Calculated properties

r2SCAN meta-GGA gives AgAlMo2O8 (C2/c) an average Bader charge of Ag of 0.77 e, an average Bader charge of Al of 2.61 e, an average Bader charge of Mo of 2.76 e and an average Bader charge of O of -1.11 e.
r2SCAN meta-GGA predicts that Sr₃Al₁₁ (#71) has an average Bader charge of Sr of 1.25 e and an average Bader charge of Al of -0.34 e.
r2SCAN meta-GGA gives La₂PdCu₄Ga₃ (#115) an average Bader charge of La of 1.56 e, an average Bader charge of Pd of -0.71 e, an average Bader charge of Cu of -0.42 e and an average Bader charge of Ga of -0.24 e.
r2SCAN meta-GGA gives Pt₁₃Ag₃ (#38) an average Bader charge of Pt of -0.07 e and an average Bader charge of Ag of 0.30 e.
r2SCAN meta-GGA predicts that Ti₃RuPd₂ (#123) has an average Bader charge of Ti of 1.39 e, an average Bader charge of Ru of -1.53 e and an average Bader charge of Pd of -1.32 e.
r2SCAN meta-GGA gives NaAgAl2S4 (I-42m) an average Bader charge of Na of 0.85 e, an average Bader charge of Ag of 0.41 e, an average Bader charge of Al of 2.34 e and an average Bader charge of S of -1.49 e.
r2SCAN meta-GGA predicts that Mo₂NiPt (#59) has an average Bader charge of Mo of 0.66 e, an average Bader charge of Ni of -0.21 e and an average Bader charge of Pt of -1.11 e.
r2SCAN meta-GGA predicts that ZrPd₇Ga₂ (#139) has an average Bader charge of Zr of 1.82 e, an average Bader charge of Pd of -0.44 e and an average Bader charge of Ga of 0.62 e.
r2SCAN meta-GGA gives Y₃Ni₃Al (#63) an average Bader charge of Y of 1.48 e, an average Bader charge of Ni of -1.66 e and an average Bader charge of Al of 0.54 e.
r2SCAN meta-GGA predicts that LaIrZn₂ (#63) has an average Bader charge of La of 1.45 e, an average Bader charge of Ir of -1.43 e and an average Bader charge of Zn of -0.01 e.
r2SCAN meta-GGA gives ZnSeO₃ (zinc selenite) (#61) an average Bader charge of Zn of 1.40 e, an average Bader charge of Se of 2.10 e and an average Bader charge of O of -1.17 e.
r2SCAN meta-GGA predicts that Na2MgZnF6 (P21/c) has an average Bader charge of Na of 0.91 e, an average Bader charge of Mg of 1.79 e, an average Bader charge of Zn of 1.51 e and an average Bader charge of F of -0.85 e.
r2SCAN+rVV10 predicts that C₁₀H₈Cl₃NOS (#2) has an average Bader charge of C of 0.23 e, an average Bader charge of H of 0.09 e, an average Bader charge of O of -1.24 e, an average Bader charge of N of -1.27 e, an average Bader charge of S of 0.07 e and an average Bader charge of Cl of -0.18 e.
r2SCAN+U predicts that CaCuSiO₄·H₂O (#14) has an average Bader charge of Ca of 1.64 e, an average Bader charge of Cu of 1.22 e, an average Bader charge of H of 0.63 e, an average Bader charge of Si of 3.30 e and an average Bader charge of O of -1.48 e.
r2SCAN meta-GGA gives CaY₇ (#225) an average Bader charge of Ca of 1.07 e and an average Bader charge of Y of -0.07 e.
r2SCAN+U predicts that Sr₂PuCl₈ (#12) has an average Bader charge of Sr of 1.67 e, an average Bader charge of Pu of 2.32 e and an average Bader charge of Cl of -0.71 e.
r2SCAN meta-GGA gives AgMnOS (#129) an average Bader charge of Ag of 0.51 e, an average Bader charge of Mn of 1.58 e, an average Bader charge of O of -1.25 e and an average Bader charge of S of -0.84 e.
r2SCAN meta-GGA predicts that AuSc₅Se₄ (#87) has an average Bader charge of Au of -2.15 e, an average Bader charge of Sc of 1.62 e and an average Bader charge of Se of -1.49 e.
r2SCAN meta-GGA predicts that BaLa₂BeO₅ (#14) has an average Bader charge of Ba of 1.52 e, an average Bader charge of La of 2.10 e, an average Bader charge of Be of 1.74 e and an average Bader charge of O of -1.49 e.
r2SCAN+rVV10 gives KI4Br (P-1) an average Bader charge of K of 0.84 e, an average Bader charge of I of -0.10 e and an average Bader charge of Br of -0.43 e.
r2SCAN meta-GGA gives LaY₂Sn (#123) an average Bader charge of La of 0.49 e, an average Bader charge of Y of 0.84 e and an average Bader charge of Sn of -2.17 e.
r2SCAN+U gives γII-lithium iron silicate an average Bader charge of Li of 0.90 e, an average Bader charge of Fe of 1.42 e, an average Bader charge of Si of 3.31 e and an average Bader charge of O of -1.63 e.
r2SCAN meta-GGA predicts that HfZr₃W₈ (#160) has an average Bader charge of Hf of 1.53 e, an average Bader charge of Zr of 1.54 e and an average Bader charge of W of -0.77 e.
r2SCAN meta-GGA gives CrCo₂Ir (#40) an average Bader charge of Cr of 0.89 e, an average Bader charge of Co of 0.02 e and an average Bader charge of Ir of -0.92 e.